the gas-phase dissociative electron attachment e⁻ + Al2Me6 → AlMe3⁻ + AlMe3 was studied in CCSD(T)//ωB97X-D3(BJ) (remark: not checked against measurements), where its thermochemical reaction threshold ΔE(0 K) equals 0.87 eV.
Within r²SCAN-D4//ωB97X-D3(BJ), the process IrI(CO)2(g) + e⁻ → Ir(CO)2(g) + I⁺(g) + 2e⁻ (remark: not checked against measurements; includes a large, rough spin-orbit shift) is found to have a thermochemical reaction threshold ΔE(0 K) of 13.42 eV.
the gas-phase dissociative ionization e⁻ + Te(iPr)Cl → Te(iPr)⁺ + Cl + 2 e⁻ was studied in ωB97M-V//ωB97X-D3(BJ) (remark: not checked against measurements), where its thermochemical reaction threshold ΔE(0 K) equals 10.78 eV.
gas-phase C2H4⁺ formation via e⁻ + AgCl(C2H4) → AgCl + C2H4⁺ + 2e⁻ was studied in CCSD(T)//ωB97X-D3(BJ) (remark: not checked against measurements), where its thermochemical reaction threshold ΔE(0 K) equals 11.64 eV.
the gas-phase dissociative ionization e⁻ + CrOBr3 → CrOBr2⁺ + Br + 2 e⁻ was studied in PBE0-D3(BJ)//ωB97X-D3(BJ) (remark: not checked against measurements), where its thermochemical reaction threshold ΔE(0 K) equals 11.75 eV.
the gas-phase DEA reaction e⁻ + WO → W + O⁻ was studied in r²SCAN-D4//ωB97X-D3(BJ) (remark: not checked against measurements; includes a large, rough spin-orbit shift; a ground state's spin is unsure), where its thermochemical reaction threshold ΔE(0 K) equals 5.44 eV.
Within B2GP-PLYP-D3(BJ)//ωB97X-D3(BJ), the gas-phase dissociative ionization e⁻ + SeHCl → SeCl + H⁺ + 2 e⁻ (remark: not checked against measurements) is found to have a thermochemical reaction threshold ΔE(0 K) of 16.48 eV.
the gas-phase dissociative electron attachment e⁻ + SiMe3Et → SiMe2Et + CH3⁻ was studied in ωB97M-V//ωB97X-D3(BJ) (remark: not checked against measurements), where its thermochemical reaction threshold ΔE(0 K) equals 3.97 eV.
Within ωB97M-V//ωB97X-D3(BJ), the gas-phase dissociative ionization e⁻ + BEtCl → BEt + Cl⁺ + 2 e⁻ (remark: not checked against measurements) is found to have a thermochemical reaction threshold ΔE(0 K) of 17.03 eV.
Within PBE0-D3(BJ)//ωB97X-D3(BJ), the gas-phase reaction e + NiO → O⁺ + Ni + 2e (remark: not checked against measurements; the double hybrid and the other functionals disagree) is found to have a thermochemical reaction threshold ΔE(0 K) of 17.41 eV.
Within r²SCAN-D4//ωB97X-D3(BJ), the gas-phase dissociative electron attachment e⁻ + IrMeF3 → IrF3⁻ + CH3 (remark: not checked against measurements; a ground state's spin is unsure) is found to have a thermochemical reaction threshold ΔE(0 K) of -0.47 eV.
the gas-phase dissociative electron attachment e⁻ + YCp2 → YCp + Cp⁻ was studied in r²SCAN-D4//ωB97X-D3(BJ) (remark: not checked against measurements; a ground state's spin is unsure), where its thermochemical reaction threshold ΔE(0 K) equals 2.77 eV.